First-principles data

* β-Ga2O3 (C2/m, monoclinic), Be-Ca pair (BeGa–CaGa), charge state -1, on 4-fold and 6-fold coordinated Ga sites, C1 symmetry: DFT (r2SCAN) ⟨d(Be–O)⟩ over 4 O neighbors of the defect Be 1.660 Å, net spin magnetic moment 1 Bohr magnetons